Compound & Space group & Theory & Sizes of spin moments (with spin-orbit coupling, Co) [μB] & Net spin moment (with spin-orbit coupling) [μB per formula unit] \\
\hline
Y$_{2}$CoIrGa & Imm2, no. 44 & r²SCAN & 1.23 & 1.00 \\